We ran r2SCAN+U on orthorhombic perovskite MnCeO3 and found that its formation energy is -3.00 eV atom⁻¹.